Computed values

Crystal	System	Theory	Remark	Result
β-Si₃N₄(0001) slab covered with 6.0 F/nm² and 6.0 NH/nm²	etch step (*N)2(*NH)SiF + CF4(g) → (*N)2SiF2 + *NH(CF3) (CF4 breaking the Si-N back bond (to *NH)), simulation cell of 1.50 nm²	transition-state theory on r2SCAN+rVV10	this method missed its lab check on barriers; a structure isn't fully relaxed	log10(r/s⁻¹) for barrier crossing per vacant site from the gas at 1 Torr and 25 °C -69.6; log10(r/s⁻¹) for barrier crossing per vacant site from the gas at 1 Torr and 250 °C -39.1; log10(r/s⁻¹) for barrier crossing per vacant site from the gas at 1 Torr and 600 °C -22.6; common logarithm of the rate coefficient in s⁻¹ for crossing the barrier from the adsorbed state at 25 °C -63.6; common logarithm of the rate coefficient in s⁻¹ for crossing the barrier from the adsorbed state at 250 °C -31.5; common logarithm of the rate coefficient in s⁻¹ for crossing the barrier from the adsorbed state at 600 °C -14.4
Si(111) with a monolayer of F (one on each outermost Si atom)	etch step (*Si)2SiF2 + Br2(g) → (*Si)SiBrF2 + *SiBr (Br2 breaking the Si-Si back bond; once the site has reacted with 1 F2), simulation cell of 1.15 nm²	transition-state theory on r2SCAN+rVV10	this method missed its lab check on barriers; a lower path may exist; an adsorbed atom starts beneath the surface	log10(r/s⁻¹) for barrier crossing per vacant site from the gas at 1 Torr and 25 °C -5.7; log10(r/s⁻¹) for barrier crossing per vacant site from the gas at 1 Torr and 250 °C -2.3; log10(r/s⁻¹) for barrier crossing per vacant site from the gas at 1 Torr and 600 °C -0.4; common logarithm of the rate coefficient in s⁻¹ for crossing the barrier from the adsorbed state at 25 °C 1.4; common logarithm of the rate coefficient in s⁻¹ for crossing the barrier from the adsorbed state at 250 °C 6.0
amorphous SiO2 with 4.1 F per nm²	etch step (*O)SiF3 + HF(g) → *OH + SiF4(g) (HF breaking the last Si-O back bond; once the site has reacted with 2 HF), at the Si that starts bonded to F at 1.56, F at 1.57, F at 1.57 and O at 1.60 Å, whose 1.60 Å bond breaks, 1.45 nm² cell	transition-state theory on r2SCAN+rVV10	this method missed its lab check on barriers; one patch of a glass that a learned potential made; one site of one small amorphous model; the surface is metastable, as it has a lower form	log10(r/s⁻¹) for barrier crossing per vacant site from the gas at 1 Torr and 25 °C -7.6; log10(r/s⁻¹) for barrier crossing per vacant site from the gas at 1 Torr and 250 °C -3.5; log10(r/s⁻¹) for barrier crossing per vacant site from the gas at 1 Torr and 600 °C -1.2; common logarithm of the rate coefficient in s⁻¹ for crossing the barrier from the adsorbed state at 25 °C -4.4; common logarithm of the rate coefficient in s⁻¹ for crossing the barrier from the adsorbed state at 250 °C 2.4; common logarithm of the rate coefficient in s⁻¹ for crossing the barrier from the adsorbed state at 600 °C 5.9
Ge(111) with a monolayer of Br (one on each outermost Ge atom)	etch step Br2(g) → Br (on a further Br) + Br (on the site's neighbour Br and a further Br), with none of the surface's bonds parted (the first reaction of Br2 near the Ge-Ge back bond of (*Ge)3GeBr), simulation cell of 1.25 nm²	transition-state theory on HSE06-D3(BJ)//r2SCAN+rVV10	r2SCAN+rVV10 missed its lab check on barriers; a lower path may exist; another bond may react more easily	log10(r/s⁻¹) for barrier crossing per vacant site from the gas at 1 Torr and 25 °C -34.6; log10(r/s⁻¹) for barrier crossing per vacant site from the gas at 1 Torr and 250 °C -18.9; log10(r/s⁻¹) for barrier crossing per vacant site from the gas at 1 Torr and 600 °C -10.4; common logarithm of the rate coefficient in s⁻¹ for crossing the barrier from the adsorbed state at 25 °C -28.1; common logarithm of the rate coefficient in s⁻¹ for crossing the barrier from the adsorbed state at 250 °C -10.9; common logarithm of the rate coefficient in s⁻¹ for crossing the barrier from the adsorbed state at 600 °C -1.8